[r2SCAN] orthorhombic palladium phosphide Pd₃P (010) surface (space group Pnma), 11.1 Å film: specific surface energy = 1.33 J/m2
[LDA] monoclinic hafnium titanium niobium nitride HfTi₂NbN₄ (space group C2/m): DOS within ~0.4 eV of E_F = 0.392 states/eV per atom
[MACE-MPA-0 (machine-learned potential)] cubic scandium fluoride, neutral vacancy on the F sublattice, 32-atom cell, Sc-rich: defect formation enthalpy ΔH_f = 0.61 eV
[HSE06] orthorhombic potassium sodium lithium telluride KNaLi₂Te₂ (110) surface (space group Pmma), 9.3 Å film: computed E_gap = 2.82 eV
[r2SCAN] trigonal Si₂CGe (space group P3m1), N substituting for C (site 2 of 2), 1 in 8: unit-cell parameter a = 3.495 angstrom, lattice parameter c = 11.61 angstrom, mean distance between the dopant and its 4 nearest neighbours = 2.093 angstrom, lattice volume change on a per-atom basis = 0.562 %
[MEAM (force field)] trigonal intermetallic MnFe₂ (0001) surface (space group P3̄m1), 7.3 Å film: specific surface energy = 2.08 J/m2
[r2SCAN+rVV10] C49 TiSi2 (space group Cmcm), (001) surface, 7.1 Å film (remark: doubtful: it includes the strain energy of another functional's geometry): specific surface energy = 1.94 J/m2
[RPBE] trigonal zinc silicon nitride (112̄0) surface (space group P3m1), 9.2 Å film: computed minimum direct energy gap = 1.124 eV
[r2SCAN] Ruddlesden–Popper Ba₃Zr₂O₇, neutral vacancy on the O sublattice (site 2 of 3), 24-atom cell, from the pure elements: defect formation enthalpy ΔH_f = 6.84 eV
[PBE] rhombohedral cadmium silicon arsenide (space group R3m): average volume per atom = 25.7 Å3/atom
[PBEsol] monoclinic barium silver hafnium oxide BaAg₂HfO₄ (010) surface (space group C2/m), 8.5 Å film: avg. NN distance r_NN = 2.080 angstrom, slab thickness between the outermost nuclei = 7.572 angstrom, minimum interatomic distance = 1.928 angstrom
[r2SCAN] hexagonal hafnium molybdenum nitride HfMoN₂ (space group P6̄), Zr substituting for Hf (3-fold site), 11.1% Zr: unit-cell parameter a = 5.239 angstrom, lattice parameter c = 5.816 angstrom, mean distance between the dopant and its 3 nearest neighbours = 2.117 angstrom, lattice volume change on a per-atom basis = 0.152 %